Simulation summary

[PET-OMat-S (machine-learned potential)] TiNbPtAl3 (space group Amm2): volume = 16 Å³ per atom
[SevenNet-0+D3(BJ) (machine-learned potential)] BiGaO3 (space group Cm, monoclinic), at 9 GPa: volume = 12 Å³ per atom
[DFT-PBEsol] HfPtPdAu (space group I-4m2): volume = 16 Å³ per atom
[PET-MAD-S 1.6 (machine-learned potential)] Sr2Ag2AsPO8 (space group Amm2, orthorhombic): volume = 15 Å³ per atom
[DFT-PBEsol] VIr2Ni2 (space group C2/m): volume = 12 Å³ per atom
[DFT-PBEsol] Sc2SSe2 (space group Immm), at 1 GPa: volume = 22 Å³ per atom
[hybrid DFT (HSE06)] HgCd2Te3 (space group Pmn21, orthorhombic): volume = 35 Å³ per atom
[MACE-MPA-0 (machine-learned potential)] Au3Ni (space group P63/mmc, hexagonal): volume = 16 Å³ per atom